Formula	Theory	Remark	Activation barrier from the adsorbed reactant [eV]
the reaction HCO* → CH* + O* on Ru(10-11)	r²SCAN+rVV10//rev-vdW-DF2	the same calculation in rev-vdW-DF2 missed its lab check	0.60
the reaction CHCHCC* → C2H2* + C2* on Mo(321)	r²SCAN+rVV10//rev-vdW-DF2	the same calculation in rev-vdW-DF2 missed its lab check	0.75